First-principles data

Formula  Space group  Method  Resistivity × MFP, worst axis [×10⁻¹⁶ Ω m²]
CaPtSn2  Cmcm  DFT (r2SCAN)  22.2